According to EAM (force field), Cu5Au3 in Cmmm (at 9 GPa) has a lowest zone-centre optic mode frequency (negative when imaginary) of 58.21 cm-1. According to DFT (r2SCAN), Ti3GeN4O2 in P1 (remark: doubtful) has a harmonic mean of the directional hole effective masses of 2.017 mₑ.